DFT results

Ti2NbVSi8 in C222, +2.25% shear strain between [010] and [100]; PET-MAD-S 1.6 (machine-learned potential); energy relative to the unstrained structure 2.272 meV atom⁻¹; shearing stress 2.447 GPa
In2PAs in P3m1; PBE; a-axis length 4.287 Å; cell length c 14.09 Å; calculated density 4.969 g cm⁻³; mean nearest-neighbour distance 2.616 Å
Li2HfWO6 in #146; PBEsol; calculated direct band gap 3.070 eV
HfZr2TiO8 in #8; WC; directionally averaged hole effective mass (harmonic mean) 3.106 mₑ
Ba3ZrTi2O9 in Cmm2, -0.8% biaxial strain in the (100) plane; r2SCAN; energy relative to the unstrained structure 1.887 meV atom⁻¹; ⟨σ∥⟩ (tension positive) -2.418 GPa
Ta in Fm-3m; LDA; average DOS within approximately ±0.2 eV of the Fermi level 1.206 states/eV per atom; Fermi velocity averaged over the Fermi surface 5.833 10⁵ m/s
Hf3ZrO8 in P-4m2, +2% biaxial strain in the (100) plane; HSE06@PBE; calculated E_gap 6.38 eV
L12 Pt3Ni in #221; BLYP; average DOS within approximately ±0.2 eV of the Fermi level 1.767 states/eV per atom; Fermi velocity averaged over the Fermi surface 2.915 10⁵ m/s; Hill shear modulus 56.35 GPa; E_VRH 154.2 GPa; C11 243.2 GPa; C12 170.0 GPa
SrCd2As2 in P-3m1, +3% uniaxial strain along [1-100], other dimensions held; r2SCANh; calculated E_gap 1.06 eV
Hf3ZrN4 in Pm-3m; LAK (remark: doubtful: it includes the strain energy of another functional's geometry); formation enthalpy -1.80 eV atom⁻¹
LaF3 in #62, -0.5% axial strain in the [100] direction; PBE; a-axis length 6.963 Å; b 7.380 Å; cell length c 4.577 Å; calculated density 5.533 g cm⁻³; mean nearest-neighbour distance 2.467 Å; minimum distance from La to its nearest neighbors 2.466 Å; vs measured: unstrained LaF3 (P-3c1): density 6 g/cm³
Ca2WTeO8 in #82, -3% (100) biaxial strain; MACE-MPA-0 (machine-learned potential); cell volume per atom 13.4 Å3/atom
TiNbCl6 in #225; RPBE; average DOS within approximately ±0.2 eV of the Fermi level 0.696 states/eV per atom; Hill shear modulus 25.74 GPa; E_VRH 65.78 GPa; C11 113.1 GPa; C12 17.32 GPa; C44 16.54 GPa
Al3AsSb2 in #44; PET-OMat-S (machine-learned potential); cell volume per atom 27.8 Å3/atom
Hg3SSeTe in #156; MACE-MPA-0 (machine-learned potential) (remark: without LO-TO splitting); ω_max(Γ) 221 cm-1
Sn3Se4S2, freestanding sheet, in-plane uniaxial ε = -2%, ⊥ shortest lattice translation; HSE06@PBE; E_vac − E_CBM 5.03 eV
Na2NbNO6 in #155; PBE; calculated direct band gap 2.177 eV
HfZrSe4 in #119, under an applied pressure of 4.5 GPa; PBEsol; cell volume per atom 23.0 Å3/atom
Lu2NiSn3 in #194; PBE; a-axis length 9.564 Å; cell length c 6.937 Å
Cd6S5Se in P3m1; PBEsol+D3; directionally averaged hole effective mass (harmonic mean) 0.350 mₑ
ZrFeBC in P4mm; MACE-MPA-0 (machine-learned potential); cell volume per atom 10.9 Å3/atom
ScCl3 in R-3, +4.5% biaxial strain in the (0001) plane; r2SCAN+rVV10 (remark: without LO-TO splitting); ω_max(Γ) 333 cm-1
Ti2TaVSi4 in #47, -0.75% axial strain in the [010] direction; r2SCAN; distance from tantalum to the furthest atom in its first coordination sphere 2.903 Å; average lateral strain 0.167 %
collapsed tetragonal CaFe2As2 in #139, -1.6% (110) biaxial strain; PBEsol; cell volume per atom 15.4 Å3/atom